| Crystal | Symmetry | Functional | Result |
|---|---|---|---|
| FeMnB | Cmcm, no. 63 | r2SCAN+SOC | m_orb(Mn) for M ∥ c 0.015 Bohr magnetons; m_orb(Fe) for M ∥ c 0.048 Bohr magnetons; μ_orb of Mn (spins ∥ a) 0.016 Bohr magnetons; μ_orb of Fe (spins ∥ a) 0.047 Bohr magnetons |
| Al2PtRhCo2Mn2 | P-4m2, no. 115 | r2SCAN+SOC | magnetic anisotropy energy density -0.19 MJ/m³; magnetocrystalline anisotropy (MCA) -0.031 meV per magnetic atom |